First-principles data

SH⁺ + In + 2e⁻ fragmentation channel of gas-phase In(SH) under electron ionization by CCSD(T)//ωB97X-D3(BJ) (remark: not checked against measurements) → E_th (thermochemical, 0 K) 13.53 eV
gas-phase dissociative ionization e⁻ + ZnH(OSiMe3) → Zn(OSiMe3) + H⁺ + 2 e⁻ by B2GP-PLYP-D3(BJ)//ωB97X-D3(BJ) (remark: not checked against measurements) → E_th (thermochemical, 0 K) 16.98 eV
gas-phase electron-impact dissociative ionization VO2 + e⁻ → O⁺ + VO + 2e⁻ by ωB97M-V//ωB97X-D3(BJ) (remark: not checked against measurements) → E_th (thermochemical, 0 K) 19.14 eV
dissociative electron capture by gaseous InClI2 to give InClI⁻ and atomic iodine by CCSD(T)//ωB97X-D3(BJ) (remark: not checked against measurements) → E_th (thermochemical, 0 K) -0.77 eV
CO⁺ + CoH(CO)3 + 2e⁻ fragmentation channel of gas-phase CoH(CO)4 under electron impact by PBE0-D3(BJ)//ωB97X-D3(BJ) (remark: not checked against measurements) → E_th (thermochemical, 0 K) 15.52 eV
dissociative electron capture by gaseous GeOF to give GeO⁻ and atomic fluorine by PBE0-D3(BJ)//ωB97X-D3(BJ) (remark: not checked against measurements) → E_th (thermochemical, 0 K) 2.34 eV
the gas-phase dissociative ionization e⁻ + SnH(SiH3) → SnH⁺ + SiH3 + 2 e⁻ by B2GP-PLYP-D3(BJ)//ωB97X-D3(BJ) (remark: not checked against measurements) → E_th (thermochemical, 0 K) 9.46 eV
gas-phase DEA reaction SnOI + e⁻ → SnI + O⁻ by ωB97M-V//ωB97X-D3(BJ) (remark: not checked against measurements) → E_th (thermochemical, 0 K) 1.86 eV
gas-phase dissociative ionization e⁻ + IMe → C5H7N2 (SMILES [CH2]n1[c-][n+](C)cc1) + H⁺ + 2 e⁻, parent molecule: 1,3-dimethylimidazol-2-ylidene by r²SCAN-D4//ωB97X-D3(BJ) → E_th (thermochemical, 0 K) 17.42 eV
electron-impact ion-pair formation from gas-phase GeH2F2 giving GeH2F⁺ and F⁻ by ωB97M-V//ωB97X-D3(BJ) (remark: not checked against measurements) → E_th (thermochemical, 0 K) 10.36 eV
gas-phase ion-pair formation e⁻ + GeMe2(NMe2) → GeMe2⁺ + NMe2⁻ + e⁻ by r²SCAN-D4//ωB97X-D3(BJ) (remark: not checked against measurements) → E_th (thermochemical, 0 K) 9.36 eV
gas-phase dissociative ionization e⁻ + Ru(dmbd)(CO)3 → Ru(dmbd)(CO)2⁺ + CO + 2 e⁻, dmbd: 2,3-dimethylbutadiene by PBE0-D3(BJ)//ωB97X-D3(BJ) (remark: not checked against measurements) → E_th (thermochemical, 0 K) 8.72 eV